DFT results

YPd7 in Fm-3m by DFT-r2SCAN => permittivity at 633 nm (ε1) -5.8, permittivity at 633 nm (ε2) 13